* Fr2S2O6 [#186]: r2SCAN meta-GGA mean Bader charge (Fr) 0.94 e, mean Bader charge (S) 3.28 e, mean Bader charge (O) -1.41 e